Simulation summary

We ran rev-vdW-DF2 on adsorbed CH₂CH on Ir(111) with preadsorbed CH₃C at 3.9 per nm² (slab cell with a surface area of 1.03 nm²) (remark: this method missed its lab check on clean surfaces) and found that its reaction energy of formation from gaseous CH₄ and gaseous H₂ is 1.54 eV.

We ran HISS on low-density amorphous InGaZnO₄ (mass density 5.53 g/cm³) containing an F_i defect (fluoride site at q = -1, bond lengths F–Ga 2.01 Å and F–In 2.26 Å, E_F at the CBM, referenced to ½F₂) (remark: a learned potential made the glass; not checked against measurements; one site in one model) and found that its defect formation energy E^f[X^q] for q = -1 is -3.96 eV.

When ZnCl adsorbed on Co(0001) is calculated with r2SCAN+rVV10//rev-vdW-DF2 (remark: the same calculation in rev-vdW-DF2 missed its lab check), the formation energy referenced to solid Zn and gas-phase HCl and H₂ is -1.52 eV.

When MoH((CH3)3CN)2Cl adsorbed on Mo(110) is calculated with optB88-vdW//rev-vdW-DF2 (remark: the same calculation in rev-vdW-DF2 missed its lab check; a ligand is bound by another atom than usual), the formation energy E_f with respect to solid molybdenum and gaseous CH₄, NH₃, HCl and H₂ is 0.51 eV.

We ran r2SCAN+rVV10//rev-vdW-DF2 on the rhodium complex Rh(cyclo-CCHCHCHCH)(CH₂CHCHCH₂) adsorbed on the (111) face of Rh (remark: the same calculation in rev-vdW-DF2 missed its lab check; the slab's lower magnetic state isn't used) and found that its formation energy referenced to solid Rh and gas-phase CH₄ and H₂ is 8.44 eV.

When interstitial O in amorphous In-Zn oxide (In:Zn = 5:1) (at a site where it rests at charge 0 as a peroxide ion, with O bonded to In at 2.12 Å, In at 2.19 Å, and O bonded to In at 2.18 Å, In at 2.42 Å, Fermi level at the conduction band minimum, against ½O2) is calculated with DFT-HSE06 (remark: a learned potential made the glass; not checked against measurements, and a related check on crystals missed; one site in one model), the defect formation energy E^f[X^q] for q = 0 is 0.74 eV and the defect formation energy E^f[X^q] for q = -2 is 0.29 eV.

When O₂ as a molecular interstitial in an amorphous oxide with cation composition In:Zn = 1:5 (at a site beside a void where it rests at charge 0 as a triplet O2 molecule, with O bonded to Zn at 2.35 Å, Zn at 2.46 Å, and O bonded to Zn at 2.43 Å, Fermi level at the conduction band minimum, against O2 gas) is calculated with DFT-r2SCAN (remark: a learned potential made the glass; not checked against measurements, and a related check on crystals missed; without dispersion; one site in one model), the defect formation energy E^f[X^q] for q = 0 is 1.36 eV, the defect formation energy E^f[X^q] for q = -1 is 0.92 eV and the defect formation energy E^f[X^q] for q = -2 is 0.66 eV.

When surface-bound SiHCl₂ on silicon-terminated NbSi₂(101̄2) is calculated with RPBE//rev-vdW-DF2 (remark: the same calculation in rev-vdW-DF2 missed its lab check), the formation energy referenced to gas-phase HCl, SiH₄ and H₂ is -1.56 eV.

When N_O in amorphous In-Ga-Zn-O (In:Ga:Zn = 2:3:1) (at an O site with original Ga–O bonds of 1.95 and 2.12 Å and In–O bonds of 2.13 and 2.30 Å, E_F at the CBM, referenced to ½N₂ and ½O₂) is calculated with HISS (remark: a learned potential made the glass; not checked against measurements, and a related check on crystals missed; one site in one model), the defect formation energy E^f[X^q] for q = +1 is 6.28 eV and the defect formation energy E^f[X^q] for q = -1 is 3.30 eV.

When the cyclic adsorbate cyclo[C(CHC)CH(O)CHCHCHCH] on a Ru(101̄5) slab is calculated with RPBE//rev-vdW-DF2 (remark: the same calculation in rev-vdW-DF2 missed its lab check), the formation energy referenced to gas-phase CH₄, H₂O and H₂ is 9.63 eV.

When O_i defect in amorphous In-Ga-Zn oxide, cation ratio In:Ga:Zn = 1:2:1 (at a site where it rests at charge 0 as a peroxide ion, with O bonded to Ga at 1.91 Å, Ga at 2.11 Å, and O bonded to Ga at 1.95 Å, Zn at 2.03 Å, Fermi level at the conduction band minimum, against ½O2) is calculated with DFT-HSE06 (remark: a learned potential made the glass; not checked against measurements, and a related check on crystals missed; a single hole may be bound too weakly; one site in one model; includes a lasting rearrangement of the glass), the defect formation energy E^f[X^q] for q = -1 is 0.39 eV.

When AlH₃F on the (110) surface of tungsten is calculated with RPBE//rev-vdW-DF2 (remark: the same calculation in rev-vdW-DF2 missed its lab check), the formation energy referenced to solid Al and gas-phase HF and H₂ is -3.69 eV.